DFT results

bimolecular surface reaction of MoCl5 and AlH2 adsorbates to MoCl4 and AlH2Cl adsorbates on the (110) face of molybdenum by rev-vdW-DF2 (remark: this method missed its lab check; only an estimate, as no saddle converged) -> activation barrier from the separately adsorbed reactants 0.29 eV
the reaction CH3C(C)CHC(CH2)CH3* + O* → CH3C(C)CHC(CH)CH3* + OH* on Ru(0001) by RPBE//rev-vdW-DF2 -> activation barrier from the separately adsorbed reactants 1.53 eV